Computed values

According to PBEsol on r2SCAN geometries, hafnium in place of an titanium atom in amorphous Ru50Ti50 (site average) (remark: the same calculation in r2SCAN missed its lab check; a learned potential made the glass; some hops don't start from their lowest state; only 1 site gave a value; sites were chosen for an easy hop of the host's atom) has a vacancy-hop activation energy relative to Ti self-diffusion (migration barrier difference minus binding energy) of -0.42 eV. At the r²SCAN level, sodium in place of an titanium atom in amorphous Ru50Ti50 (site average) (remark: this method missed its lab check; a learned potential made the glass; other atoms move most in some hops; some hops don't start from their lowest state; only 1 site gave a value; sites were chosen for an easy hop of the host's atom) shows a vacancy-hop activation energy relative to Ti self-diffusion (migration barrier difference minus binding energy) of -0.99 eV. At the r²SCAN level, indium in place of an titanium atom in amorphous Ti42Si8N50 (site average) (remark: not checked against measurements; a learned potential made the glass; some hops differ from the host atom's; other atoms move most in some hops; sites were chosen for an easy hop of the host's atom) shows a vacancy-hop activation energy relative to Ti self-diffusion (migration barrier difference minus binding energy) of -0.94 eV.